Computed values

Task: estimate the BEEF-vdW result for the trigonal BiSnCuCo(11-20) surface in No. 156 (thickness t = 4.1 Å) (remark: doubtful: it includes the strain energy of another functional's geometry).
Answer: surface energy σ 0.66 J m⁻²

Task: estimate the PBEsol result for the monoclinic Ga2In2La3(0 1 0) surface in No. 12 (thickness t = 8.3 Å).
Answer: surface energy σ 1.02 J m⁻²

Task: estimate the HISS result for the tetragonal Ga4PtIr3(1 1 0) surface in No. 123 (thickness t = 10.3 Å) (remark: doubtful: it includes the strain energy of another functional's geometry).
Answer: surface energy σ 1.81 J m⁻²

Task: estimate the MACE-MPA-0 (machine-learned potential) result for the (101) surface of Sc2RuZn2 in I4/mmm (12.6 Å film).
Answer: surface energy σ 1.48 J m⁻²